Formula, Symmetry, Case, Method, Remark, Result
cubic AlRu, "Pm-3m, No. 221", "random distribution of Zn on the Ru sublattice, 6.1 per 100 lattice sites, or 12% of the Ru sites", r2SCAN on PBEsol geometries, -, N(E_F) 0.54 states/(eV atom)
cubic Ir, "Fm-3m, No. 225", "random distribution of S on the Ir sublattice, 5.8 per 100 lattice sites", LDA on PBEsol geometries, not fully relaxed, N(E_F) 0.90 states/(eV atom)
cubic HfN, "Fm-3m, No. 225", "random distribution of F on the N sublattice, 2.9 per 100 lattice sites, or 6% of the N sites", GGA-PBEsol, -, N(E_F) 0.31 states/(eV atom)
hexagonal Ru, "P6₃/mmc, No. 194", "random distribution of Sb on the Ru sublattice, 3.1 per 100 lattice sites", r2SCAN on PBEsol geometries, -, N(E_F) 0.76 states/(eV atom)
orthorhombic TiSi, "Pnma, No. 62", "self-supporting film (orientation (100), thickness 2.93 nm), 36 atomic layers, both faces Ti-terminated and cut 0.86 Å above the next Si layer", r²SCAN, -, N(E_F) 0.314 states/(eV atom)
NbSi2, P6222, "free-standing 1.76 nm thick (0001) film, 8 atomic layers", r²SCAN, -, N(E_F) 0.578 states/(eV atom)
tetragonal Al₂Cu, "I4/mcm, No. 140", "random distribution of Ar on the Al sublattice, 6.2 per 100 lattice sites, or 9% of the Al sites", GGA-PBEsol, "the lattice partly rebuilt itself on relaxing; a cell changed shape, which a film might not allow; not fully relaxed", N(E_F) 0.32 states/(eV atom)
VSi2, P6222, "randomly placed Si vacancies, 3.2 per 100 lattice sites, or 5% of the Si sites, begun with parallel moments", LDA on PBEsol geometries, -, N(E_F) 0.50 states/(eV atom)
cubic AlCo, "Pm-3m, No. 221", "isolated [100] nanowire with a diameter of 2.11 nm, made, 88 atoms per repeat, as Al44Co44", GGA-PBEsol, another spin state competes, N(E_F) 0.552 states/(eV atom)
cubic RhSi, "P2₁3, No. 198", "isolated [100] nanowire with a diameter of 1.69 nm, made, 82 atoms per repeat, as Rh41Si41", r²SCAN, partly reconstructed from the ideal cut, N(E_F) 0.324 states/(eV atom)
cubic AlPt, "P2₁3, No. 198", "self-supporting film (orientation (100), thickness 0.73 nm), 6 atomic layers, both faces Al/Pt-terminated and cut 0.92 Å above the next Al/Pt layer, with 4.2 H atoms/nm² adsorbed in an ordered layer on the top face", r²SCAN, -, electronic density of states D(E_F) per atom of the conducting material 0.269 states/(eV atom)
orthorhombic TiSi₂, "Fddd, No. 70", "random distribution of Hf on the Ti sublattice, 6.2 per 100 lattice sites, or 19% of the Ti sites", GGA-PBEsol, -, N(E_F) 0.38 states/(eV atom)